Simulation summary

AM05 run on PdIrO₄ (space group Cmmm), +2.25% biaxial strain parallel to (001), zero out-of-plane strain finished: calculated band gap = 0.00 eV
AK13 run on Cd₅ZnS₄Te₂ (space group P1) (remark: doubtful) finished: hole mass (harmonic mean over directions) = 0.515 m_e
r2SCAN run on ordered W₀.₆Mo₀.₄C (space group P6̄m2) finished: formation energy = -0.23 eV/atom
PBEsol run on WNbGe2 (space group P-6m2) finished: volume = 16.1 Å³/atom
r2SCAN run on W₂VHf (space group Cmmm), keeping the NbVW₂ lattice finished: density of states within about 0.2 eV of the Fermi level = 0.905 states/eV per atom, mean Fermi velocity = 4.345 10⁵ m/s, Drude plasma energy (mean over directions) = 6.460 eV, resistivity times mean free path, ρλ (mean over directions) = 7.004 10⁻¹⁶ Ω m²
PBEsol run on Ga₂PtRh₃ (space group P3̄m1) finished: elastic constant C33 = 389.3 GPa, elastic constant C44 = 66.52 GPa, Poisson's ratio (Hill average) = 0.405, longitudinal speed of sound in a polycrystal = 4.786 km/s, transverse speed of sound in a polycrystal = 1.909 km/s, elastic Debye temperature = 267.9 K
PET-OMat-S (machine-learned potential) run on ErPtSb (space group F-43m) finished: formation energy = -1.21 eV/atom
r2SCAN run on LiSbS (space group C2/m), at a pressure of 3 GPa finished: density of states within about 0.2 eV of the Fermi level = 0.043 states/eV per atom
r2SCAN run on ordered Mg₀.₄Zn₀.₄Cd₀.₂S₀.₄Te₀.₆ (space group Cm) finished: mean electronic relative permittivity = 5.893, long-wavelength refractive index (mean over directions) = 2.428
r2SCAN run on ordered Ag₂ZnSiSe₂.₅S₁.₅ (space group P1) finished: calculated band gap = 1.70 eV
HSE06 run on Mg4TeSe3 (space group Pm-3m), -1% biaxial strain in the (111) plane finished: volume = 21.6 Å³/atom
PET-OMAD-S (machine-learned potential) run on GaAlSb2 (space group P2/m) finished: shear modulus (Hill average) = 25.58 GPa, Young's modulus (Hill average) = 64.85 GPa, Poisson's ratio (Hill average) = 0.267, Vickers hardness (empirical estimate) = 3.863 GPa, longitudinal speed of sound in a polycrystal = 4.088 km/s, transverse speed of sound in a polycrystal = 2.304 km/s [observed: Al0.5Ga0.5Sb (alloy, F-43m): Knoop hardness 335 kgf/mm² (polycrystal)]
HISS run on Nb₂Pb₂O₇ (space group Cmc2₁) finished: calculated smallest direct gap = 4.579 eV, hole mass (harmonic mean over directions) = 1.304 m_e
LDA run on WTa₅ (space group P2/m) finished: density of states within about 0.4 eV of the Fermi level = 1.143 states/eV per atom
r2SCAN run on fluorite-type barium bromide finished: lattice constant a = 7.721 Å, density = 4.287 g/cm³, mean distance to the nearest neighbour = 3.343 Å [observed: BaBr2 (Pnma): density 4781 kg/m³ (297 K)]
TPSS run on ZrScN (space group P6̄m2) finished: density of states within about 0.2 eV of the Fermi level = 0.370 states/eV per atom
MS-PBEl run on AuIr₂Y₃ (space group P4/mmm) finished: density of states within about 0.2 eV of the Fermi level = 0.521 states/eV per atom
SOGGA run on PbSi2Ge2 (space group Cm) finished: volume = 24.2 Å³/atom
PET-OMAD-S+D3(BJ) (machine-learned potential) run on ordered AgInSe₁.₅Te₀.₅ (space group C2) finished: shear modulus (Hill average) = 12.61 GPa, Young's modulus (Hill average) = 34.99 GPa, Poisson's ratio (Hill average) = 0.387, longitudinal speed of sound in a polycrystal = 3.357 km/s, transverse speed of sound in a polycrystal = 1.440 km/s, elastic Debye temperature = 160.2 K
PBEsol run on Pd₂Mg₃Ca₂ (space group C2/m), +2% biaxial strain parallel to (001), zero out-of-plane strain finished: lowest optical phonon at the zone centre (negative if imaginary) = 73.67 cm⁻¹
r2SCAN run on Mg4P6Sb12S (space group I-43m) finished: formation energy = 0.14 eV/atom
r2SCAN+rVV10 run on MAX-phase GaZr₂C finished: density of states within about 0.2 eV of the Fermi level = 0.321 states/eV per atom, energy relative to the R3m structure = -32.35 meV/atom
HSE06 run on Al₃AgPtRu (space group Amm2) finished: calculated band gap = 0.00 eV
vdW-DF2 run on Zn₂RuHf₃ (space group P4/mmm) finished: density of states within about 0.2 eV of the Fermi level = 0.481 states/eV per atom
PET-OMAD-S (machine-learned potential) run on InTeS (space group Cmcm), at a pressure of 1.5 GPa finished: lowest optical phonon at the zone centre (negative if imaginary) = 41.82 cm⁻¹
PET-MAD-S 1.6 (machine-learned potential) run on LaCaNS (space group R3m) finished: elastic constant C44 = 51.81 GPa, Poisson's ratio (Hill average) = 0.257, longitudinal speed of sound in a polycrystal = 5.531 km/s, transverse speed of sound in a polycrystal = 3.163 km/s, elastic Debye temperature = 382.0 K
r2SCAN run on NiCoRh₈ (space group P2/m) finished: calculated band gap = 0.00 eV
HSE06 run on AgLi₃Br₃I (space group Cm) finished: calculated band gap = 4.34 eV
LAK run on niobium subcarbide (Nb₂C) (space group P3̄m1) finished: volume = 14.7 Å³/atom
PET-OMat-S (machine-learned potential) run on Ir₃CoSb₄TeSe₃ (space group R3) finished: bulk modulus = 117 GPa
rVV10 run on SbSe2S3F (space group P1) finished: calculated band gap = 0.44 eV
PBEsol run on Cd₆TeS₄Se (space group Cm) finished: highest zone-centre vibration of the computed cell = 285.8 cm⁻¹, energy of mixing from Cd6S5Se and Cd6Te5Se in the P31m structure = 8.089 meV/atom